Al4GaPAs4 in No. 8 by GGA-PBEsol -> formation energy -0.43 eV/atom
PtTi2Ge2 in No. 127 by r2SCAN+SOC -> formation energy -0.69 eV/atom
NiSrSi2 in No. 166 by r²SCAN -> formation energy -0.58 eV/atom
ZnAgPdCa in No. 160 by GGA-PBEsol -> formation energy -0.39 eV/atom
IrYGe in No. 62 by r²SCAN -> formation energy -1.03 eV/atom
PbAgLa in No. 186 by PET-OMat-S (machine-learned potential) -> formation energy -0.51 eV/atom
Si4C3Ge in Pmc21 by r²SCAN -> formation energy 0.02 eV/atom
Ga3In4N7 in No. 119 by HSE -> formation energy -0.14 eV/atom
Fe2AgS3 in Cmce by r2SCAN+rVV10 -> formation energy -0.22 eV/atom
fluorite NpO2 by MACE-MPA-0 (machine-learned potential) -> formation energy -3.32 eV/atom; vs experimental value: formation enthalpy -1074 kJ/mol (fluorite, 298 K, combustion calorimetry)
MnPbZn2O6 in No. 146 by GGA-PBEsol -> formation energy -1.35 eV/atom
Zn3Ni2CoIr3Y6 in No. 44 by r²SCAN -> formation energy -0.63 eV/atom
Pt2Ti in No. 71 by DFT-LDA (remark: doubtful: it includes the strain energy of another functional's geometry) -> formation energy -0.91 eV/atom
Al4Ag3Co in No. 21 by MACE-MPA-0 (machine-learned potential) -> formation energy -0.05 eV/atom
KOsOCl4 in C2/m by vdW-DF2 (remark: doubtful: it includes the strain energy of another functional's geometry) -> formation energy -1.32 eV/atom
Al6Au3Sr2 in No. 189 by SG4 (remark: doubtful: it includes the strain energy of another functional's geometry) -> formation energy -0.47 eV/atom
V2Ti2C3 in No. 12 by GGA-PBEsol -> formation energy -0.79 eV/atom
ordered Sn0.5Si0.125Ge0.375 in No. 156 by MACE-MPA-0 (machine-learned potential) -> formation energy 0.06 eV/atom
Lu4SrBa2O9 in No. 146 by r²SCAN -> formation energy -3.54 eV/atom
MnCu3In4 in I4/mmm by GGA-PBEsol -> formation energy 0.13 eV/atom
ZrAl4SiO10 in No. 38 by GGA-PBEsol -> formation energy -3.02 eV/atom
MgSc2Sn2 in P4/mbm by PET-OMat-S (machine-learned potential) -> formation energy -0.50 eV/atom
Cd2BeTe3 in No. 36 by GGA-PBEsol -> formation energy -0.36 eV/atom
V3PO7 in No. 160 by GGA-PBEsol -> formation energy -2.24 eV/atom